DFT results

At the DD-PBE0 level, F on O's site in amorphous InGaZnO4 (at an O site originally bonded to Zn at 1.91 Å, In at 2.16 Å, In at 2.16 Å, In at 2.29 Å) (remark: a learned potential made the glass; not checked against measurements; one site in one model; includes a lasting rearrangement of the glass) shows a (+/-) charge transition level below the CBM of -0.69 eV.